Compound  Symmetry  Case  Theory  Remark  Result
AlAs3Ga2  Pm, #6  -  PBE+D3  -  reciprocal of the direction-averaged inverse hole effective mass 0.131 mₑ
α-quartz GeO2 (0001) surface  P3_221, #154  9.5 Å thick film  r2SCAN  -  E_surf 0.80 J/m2
Hf2Se3Te3Zr  P3m1, #156  titanium-on-hafnium substitution (site 2 of 2), substituted fraction x = 1/8  PBE+D3(BJ)  -  energy of substitution 0.57 eV
GeN8Si5  I-4, #82  neutral missing nitrogen atom (next to 1 Ge and 2 Si), periodic cell with 28 atoms  r²SCAN+rVV10  -  calculated widest band gap in the vicinity of the Fermi level 1.255 eV; calculated energy of the lowest unoccupied state relative to the highest occupied state 0.804 eV
CGe5Si5Sn  Cm, #8  -  PBEsol  -  avg. distance from Ge to its 4 NNs 2.420 Å; avg. distance from C to its 4 NNs 2.105 Å
TiNi3Al2  P-3m1  -  MEAM (force field)  without LO-TO splitting  ω_max(Γ) 371 cm-1
NiSi2Ti  Pmn2_1, #31  -  LDA  -  electronic density of states near the Fermi level (within about 0.2 eV) 0.341 states/eV per atom
PdSi (001) surface  Pmmn, #59  15.0 Å thick film  r²SCAN+rVV10  doubtful: it includes the strain energy of another functional's geometry  E_surf 1.35 J/m2
Mo2NbSe8W  Pmm2, #25  -  LDA  -  electronic density of states near the Fermi level (within about 0.4 eV) 0.292 states/eV per atom
In2GaAs3  Cc  -  PBE  doubtful: it includes the strain energy of another functional's geometry  enthalpy of formation -0.26 eV per atom
InAlAsSb  R3m  (11-20) surface, 7.8 Å film  r2SCAN  -  electronic density of states near the Fermi level (within about 0.2 eV) 0.248 states/eV per atom
Be2Na2O3 (001) surface  P2_1/c, #14  12.3 Å thick film  PBEsol  -  E_surf 0.85 J/m2